{"formula": "Sr3Cu2Al9", "sg": "Immm", "xc": "r²SCAN", "elastic constant (C11) [GPa]": 128, "elastic constant (C12) [GPa]": 41.0, "elastic constant (C13) [GPa]": 27.8, "elastic constant (C22) [GPa]": 79.4, "elastic constant (C23) [GPa]": 37.2, "elastic constant (C33) [GPa]": 119}
{"formula": "tetragonal CaCo2As2", "sg": "I4/mmm, no. 139", "xc": "r²SCAN", "log moment slope with log volume": 0.60, "hydrostatic bulk modulus [GPa]": 89.7}
{"formula": "tetragonal Y2Cu2Au", "sg": "P4/mbm, no. 127", "xc": "r²SCAN", "field gradient Vzz (Y) [×10²¹ V/m²]": -2.39, "field gradient's asymmetry (Y)": 0.89, "field gradient Vzz (Cu) [×10²¹ V/m²]": 5.43, "field gradient's asymmetry (Cu)": 0.18, "quadrupole coupling size (Cu) [MHz]": 28.9, "highest NQR line (Cu) [MHz]": 14.5}
{"formula": "cubic MnPd2As", "sg": "Fm-3m, no. 225", "xc": "r²SCAN", "interband ε2 (3 eV)": 15, "interband ε2 (5 eV)": 9.6}
{"formula": "tetragonal Ti2VFe3", "sg": "P4/mmm, no. 123", "xc": "r²SCAN", "volume [Å³/atom]": 13.3}
{"formula": "trigonal LiCaPuCl6", "sg": "P-31c, no. 163", "xc": "HSE", "theoretical band gap [eV]": 3.64}
{"formula": "tetragonal Y5SiTe4", "sg": "I4/m, no. 87", "xc": "r²SCAN+rVV10", "reflectance (450 nm) [%]": 29, "reflectance (550 nm) [%]": 29, "reflectance (633 nm) [%]": 26, "reflectance (650 nm) [%]": 25}
{"formula": "GaSb2O6", "sg": "P42/mnm", "xc": "r²SCAN", "nearest neighbours (Ga–O) [Å]": 2.01, "nearest neighbours (Sb–O) [Å]": 2.05}
{"formula": "monoclinic Dy5(BO3)2F9", "sg": "C2/c, no. 15", "xc": "r²SCAN", "remark": "4f levels left out", "gap slope with pressure [meV/GPa]": 65.5, "theoretical gap slope with log volume [eV]": -8.43, "theoretical least direct gap slope with log volume [eV]": -8.62, "hydrostatic bulk modulus [GPa]": 129}
{"formula": "monoclinic RbTlHgBr4", "sg": "P2_1/m, no. 11", "xc": "r²SCAN+rVV10", "formation energy [eV/atom]": -1.07}
{"formula": "CeAl2AmO6", "sg": "Imm2", "xc": "r²SCAN+U", "field gradient Vzz (Al) [×10²¹ V/m²]": -0.29, "field gradient's asymmetry (Al)": 0.68, "quadrupole coupling size (Al) [MHz]": 1.02, "highest NQR line (Al) [MHz]": 0.284}
{"formula": "monoclinic Sr4FeMoO8", "sg": "C2/m, no. 12", "xc": "r²SCAN+U shifted to the HSE06 gap", "refractive index at long wavelengths": 2.15, "electronic permittivity": 4.63, "refractive index at 589 nm": 2.38, "birefringence at long wavelengths": 0.031, "birefringence at 589 nm": 0.349, "onset of direct absorption at 1 per μm [eV]": 2.25}